r²SCAN gives Th3Cu4Ge4 (Immm) a ρ of 9.82 g/cm3, an energy relative to the most stable decomposition products of 68 meV/atom, an E_coh of 5.01 eV per atom and a density of states at the Fermi level of 0.37 per eV per atom.